{"compound": "amorphous InGaZnO4 (cooled at 270 K/ps)", "system": "O atom (neighbours Zn at 1.90 Å (which has 5 O), Zn at 1.95 Å (4 O), Ga at 2.03 Å (6 O), In at 2.14 Å (6 O); 2.55 Å from the defect) at interstitial H (charge -1; as H on metal; nearest metals In at 1.8 Å, Zn at 2.0 Å, Zn at 2.5 Å, Ga at 3.2 Å and Zn at 3.2 Å)", "method": "HSE06 ΔSCF on r2SCAN geometries", "remark": "not checked against measurements; a learned potential made the glass; usually not the lowest form at this charge; includes a lasting rearrangement of the glass; without the cell's charged background, about 0.2 eV higher per unit of positive charge", "O 1s binding energy relative to the average for oxygen in the defect-free film [eV]": -0.89}